Calculated properties

Experimentally, Zn2SiO4 (willemite, R-3) has a band gap of 5.4 eV. Calculations on Zn2SiO4-V in Imma with LAK yield a calculated largest E_g near the Fermi energy of 3.189 eV and a calculated gap between the highest occupied and lowest unoccupied levels of 3.189 eV.

Calculations on Sc2SbS in R3m with GGA-PBEsol yield a bulk modulus B of 85 GPa.

Calculations on Ni3PdCu8Si4 in Immm with PET-OMat-S (machine-learned potential) yield a transverse acoustic velocity v_T in polycrystalline form of 1.999 km/s and a Debye characteristic temperature from elastic data of 295.7 K.

With r²SCAN, we obtain for the (1 0 0) face of Fe2NiGa in I4/mmm (film 3.5 angstroms in thickness) (remark: doubtful: it includes the strain energy of another functional's geometry) a γ_surf of 2.0 J/m².

Calculations on Pd13Al9 in P-3m1 with HISS yield a near-Fermi-level density of states (DOS, window half-width ≈ 0.4 eV) of 0.216 states/eV per atom.

With r²SCAN, we obtain for Au13Ag3 in Amm2 a near-Fermi-level density of states (DOS, window half-width ≈ 0.4 eV) of 0.266 states/eV per atom.

With HSE, we obtain for a (110) film of Ti3WIr2 (about 9 Å thick ({110} on the underlying cubic axes), with Rh for the outermost Ir) a calculated band gap of 0.0 eV.

With SevenNet-l3i5 (machine-learned potential), we obtain for VPd6CuAu in Cm a bulk modulus B of 162 GPa.

Calculations on SrSnS3 in Cmcm with HSE yield a calculated largest E_g near the Fermi energy of 1.142 eV and a calculated gap between the highest occupied and lowest unoccupied levels of 1.142 eV.

With HSE, we obtain for the (311) surface of Fe3Ge in Pm-3m (6.5 Å film) a calculated band gap of 0.0 eV.

With rVV10, we obtain for InGa7Te2Se6 in P1 a calculated gap between the highest occupied and lowest unoccupied levels of 0.135 eV.

Calculations on a neutral In interstitial in HfZr6In in P4/mmm (32-atom supercell, referenced to the pure elements) with SevenNet-l3i5 (machine-learned potential) yield a ΔE_f of 2.1 eV.

Calculations on the (010) surface of Sc5AsSe5 in C2/m (8.1 Å film) with GGA-PBEsol yield a near-Fermi-level density of states (DOS, window half-width ≈ 0.2 eV) of 0.316 states/eV per atom.

In the lab, SiC (P63mc) shows a = 3.1 Å (4H). Calculations on 4H-SiC in P6_3mc with r²SCAN yield an a-axis length of 3.078 angstrom and a lattice parameter c of 10.08 angstrom.

Calculations on the (1 1 0) face of YHf4Ru5 in P4/mmm (film 9.1 angstroms in thickness) with HSE (remark: doubtful: it includes the strain energy of another functional's geometry) yield a γ_surf of 2.5 J/m².

Calculations on ScCo2Zn in Cmcm with r²SCAN (remark: doubtful: it relaxed to a cell whose proportions differ from the given one's by over 8%) yield a formation energy per atom of -0.1 eV atom⁻¹.